Computed values

[r2SCAN+D3(BJ)] Zr3S3SeTe2 (Cm), ε_biax = +3% in the (001) plane (remark: without LO-TO splitting): maximum zone-center phonon frequency (no LO-TO splitting) = 319 cm⁻¹
[GGA-PBEsol] TlAlPAs (Cm): bulk modulus K = 63 GPa